First-principles data

With HSE06, we obtain for Sc2PtNiZn4 (space group Amm2) a near-Fermi-level density of states (DOS, window half-width ≈ 0.4 eV) of 0.390 states/eV per atom.
With r2SCAN, we obtain for the (101) face of Sc2Cu2Sn (space group P4/mbm) (thickness t = 4.7 Å) a work function of 3.21 eV.
With PBEsol, we obtain for an Au_{Ru} center (4-fold site) in MgRu6As4 (space group P-6m2) (1/18 substitution) a near-Fermi-level density of states (DOS, window half-width ≈ 0.4 eV) of 0.587 states/eV per atom.
With r2SCAN, we obtain for ordered K0.5Na0.5Li2AgI4 (space group Cm) a bulk modulus B of 15 GPa.
Calculations on the (10-10) face of La3AgAl3Ge2 (space group P-62m) (thickness t = 6.3 Å) with HSE06 yield a computed VBM–CBM gap of 0.00 eV.
With r2SCAN+rVV10, we obtain for a sheet of ordered Hf0.6Zr0.4SSe (space group Cm) (2 monolayers) a computed direct band gap of 0.989 eV.
With PBEsol, we obtain for Zr2PdPtGe2 (space group Pmc21) a cell volume per atom of 16.7 A^3/atom.
With HSE12s, we obtain for a sheet of MoTlOCl4 (space group C2) (2 layers) a computed VBM–CBM gap of 2.02 eV.
With r2SCAN+rVV10, we obtain for a Fe_{V} center (next to 8 Ni and 4 V) in V3Ni5 (space group Pbam) (1/12 substitution) (remark: doubtful: the average over energy may be far from the value at the Fermi level itself, and can even change the other way) a near-Fermi-level density of states (DOS, window half-width ≈ 0.4 eV) of 0.933 states/eV per atom.
Calculations on HfSi4Ge2C7 (space group Cm) with r2SCAN yield an enthalpy of mixing ΔH_mix from the Imm2 end members HfSi6C7 and HfGe6C7 of 7.598 meV per atom.
With r2SCAN, we obtain for a neutral V_{Mg} center (next to 6 Mg and 4 Rh) in CaMg8Rh4 (space group C2/m) (supercell size: 26 atoms) a near-Fermi-level density of states (DOS, window half-width ≈ 0.4 eV) of 0.537 states/eV per atom.
With HSE06, we obtain for the (001) surface of CaNi4Sn6 (space group I-42m) (14.0 Å film) a work function of 4.45 eV.